LiAl$_5$S$_8$ (space group No. 216); r²SCAN; G 43 GPa; elastic modulus (E) 110 GPa
perovskite potassium metatantalate; r²SCAN; G 135 GPa; elastic modulus (E) 334 GPa [experiment: shear modulus 124 GPa, Young's modulus 316 GPa]